When an In atom (with a share of the trapped electrons; neighbours O at 2.12, 2.16, 2.19 and 2.48 Å; nearest metal Zn at 2.58 Å; 1.81 Å from the defect) at an O vacancy (charge 0; the missing O was bonded to 3 In and 1 Zn; nearest metals In at 1.8 Å, Zn at 1.8 Å, In at 2.2 Å, In at 2.9 Å and Zn at 3.7 Å) in amorphous 1:1:2 indium-gallium-zinc oxide is calculated with HSE06 ΔSCF on r2SCAN geometries (remark: not checked against measurements; a learned potential made the glass), the ΔBE(In 3d) relative to the In mean in the defect-free film is -0.16 eV. When an S atom (in C2H5S; bonded to C, and to Zn of the surface; accepting an H bond from O) of reacted EtSH (split into C2H5S (on Zn) and H (on O)) on hydroxylated wurtzite ZnO(0001), with 5.6 bridging OH per nm² (coverage 0.92 per nm²) is calculated with PBEsol ΔSCF on r2SCAN+rVV10 geometries (remark: not checked against measurements; the slab has an unscreened polarization field; other products may be lower), the S 2p3/2 core-level shift (CLS) referenced to S bonded to H and C in gas-phase C2H5SH is -4.07 eV. We ran r2SCAN+rVV10 on wurtzite ZnO alloyed with Mg at 50% of cation sites, with Mg filling contiguous (0001) planes in turn (stress-free conditions, Zn24Mg24O48 computational cell, concerted polarization reversal of the whole cell via the layered hexagonal geometry) (remark: this method missed its lab check; real films switch at far lower fields) and found that its intrinsic coercive field from the maximum slope of the switching path, forward is 9.5 MV/cm and its backward-switching intrinsic Ec, from the steepest gradient of the energy–polarization path is 9.5 MV/cm. We ran PBE0-D3(BJ) on the gas-phase reaction Ir(MeCp)(C2H4)2 + NH3 → Ir(NH2)(C2H4)2 + MeCpH and found that its imaginary frequency of the transition state (absolute value) is 558 1/cm, its TS N-H bond distance (cleaving bond) is 1.562 Å, its TS Ir-C bond distance (cleaving bond) is 3.231 Å, its forming C-H bond length in the transition state is 1.211 Å and its forming Ir-N bond length in the transition state is 2.032 Å. When gaseous BCl2(OSiH3) (name: dichloro(siloxy)borane) is calculated with B2GP-PLYP-D3(BJ)//ωB97X-D3(BJ) (remark: not checked against measurements), the vertical ionisation energy (VIE) is 11.54 eV and the adiabatic ionisation energy is 10.66 eV. When the aqueous cleavage of the B-O bond of B(OH)2-OSi(OH)3 (a cluster model of borosilicate glass) by HF2⁻ with NH4⁺ (associative route in 1 M pre-associated etchant with 3 extra explicit solvent waters) is calculated with PBE0-D3(BJ)/SMD//B3LYP-D4 (remark: this method missed its lab check), the G(product complex) − G(separated reactants) at 25 °C is -13.5 kJ/mol. We ran r2SCAN+rVV10 on the etch step (*Si)(*SiH)2SiH + HF(g) + NH3(g) → (*Si)(*SiH)2SiF + H2(g) + NH3(g) (HF replacing H, with NH3 as the proton's relay) on Si(110) with a monolayer of H (one on each outermost Si atom) (in-plane cell area of 1.25 nm²) and found that its Si-F distance at the transition state (a bond that the reaction forms) is 1.69 Å, its N-H distance at the transition state (a bond that the reaction forms) is 1.02 Å, its H-H distance at the transition state (a bond that the reaction forms) is 1.11 Å, its fluorine–hydrogen separation in the transition state for the bond that breaks is 2.42 Å, its nitrogen–hydrogen separation in the transition state for the bond that breaks is 1.20 Å and its silicon–hydrogen separation in the transition state for the bond that breaks is 1.66 Å. We ran r2SCAN on Al on Si's site next to a vacancy of N in β-Si3N4 (P63/m) (charge +2, on the N site with 3 Si at 1.73 Å) (remark: such values missed their lab check) and found that its initial-state N 1s core-level shift ΔEB with respect to the perfect crystal for the atom at 2.0 Å from the defect centre is 0.54 eV, its N 1s binding-energy shift from the defect-free crystal in the initial-state approximation (average of 2 atoms 2.1 Å from the defect center) is 0.26 eV, its initial-state N 1s core-level binding energy shift relative to the pristine crystal, averaged over 2 atoms at 3.0 Å from the defect center (lower value of 2 inequivalent site types at that distance) is 1.15 eV, its initial-state ΔEB(N 1s) w.r.t. perfect crystal (one atom at r = 3.0 Å from defect center, higher-valued of 2 site types at this r) is 1.85 eV, its N 1s binding-energy shift from the defect-free crystal in the initial-state approximation (average of 2 atoms 3.4 Å from the defect center) is 1.61 eV and its initial-state N 1s core-level shift ΔEB with respect to the perfect crystal for the atom at 3.7 Å from the defect centre is 1.10 eV.